According to r²SCAN on HSE06 geometries, the V_Si–Se_Si pair in diamond cubic Si (space group #227) (charge +1, spin 1/2, about Cs symmetry, nucleus: Si with 4 Si at 2.35 to 2.36 Å, 5.89 Å from the atom with the most spin) (remark: the isotropic part lacks core polarization) has an isotropic ²⁹Si hyperfine coupling a of -12.3 MHz and an axial ²⁹Si hyperfine coupling b (A∥ = a + 2b) of -1.82 MHz. According to PBEsol on HSE06 geometries, the point defect Ni_Si in 4H-SiC (space group #186) (4H polytype, charge -1, spin 3/2, on the hexagonal site of Si, about C3v symmetry, nucleus: Si with 4 C at 1.88 to 1.89 Å, 6.17 Å from the atom with the most spin, mean of 3 alike) (remark: the isotropic part lacks core polarization) has an isotropic ²⁹Si hyperfine coupling a of -1.79 MHz and an axial ²⁹Si hyperfine coupling b (A∥ = a + 2b) of -0.16 MHz. At the HSE level, the point defect Cu_Si in alpha-quartz SiO2 (space group #154) (charge +1, spin 2, about C2 symmetry, nucleus: Si with 4 O at 1.60 to 1.65 Å, 3.08 Å from the atom with the most spin, mean of 2 alike) (remark: a lower, rearranged state exists; the isotropic part lacks core polarization) shows an isotropic ²⁹Si hyperfine coupling a of 4.17 MHz and an axial ²⁹Si hyperfine coupling b (A∥ = a + 2b) of -0.43 MHz. According to DD-PBE0 on HSE06 geometries, P on Si's site in beta-Si3N4 (space group P63/m) (charge 0, spin 1/2, about C1 symmetry, nucleus: Si with 4 N at 1.72 to 1.74 Å, 3.15 Å from the atom with the most spin) (remark: this charge is never the stable one; the isotropic part lacks core polarization) has an isotropic ²⁹Si hyperfine coupling a of -130 MHz and an axial ²⁹Si hyperfine coupling b (A∥ = a + 2b) of -8.13 MHz. At the PBEsol on HSE06 geometries level, the V_O–Si_Al pair in α-Al2O3 (space group #167) (charge -2, spin 1/2, about C1 symmetry, nucleus: Si with 1 O at 1.90 Å, part of the defect and with the most spin) (remark: the isotropic part lacks core polarization) shows an isotropic ²⁹Si hyperfine coupling a of -705 MHz and an axial ²⁹Si hyperfine coupling b (A∥ = a + 2b) of -69.6 MHz. At the HSE level, the V_Si–V_Ge pair in zinc-blende Si0.5Ge0.5 (space group #216) (an ordered alloy, charge -2, spin 1, about Cs symmetry, nucleus: Si with 3 Ge at 2.41 to 2.51 Å, 4.33 Å from the atom with the most spin, mean of 2 alike) (remark: the isotropic part lacks core polarization) shows an isotropic ²⁹Si hyperfine coupling a of -17.0 MHz and an axial ²⁹Si hyperfine coupling b (A∥ = a + 2b) of -1.36 MHz.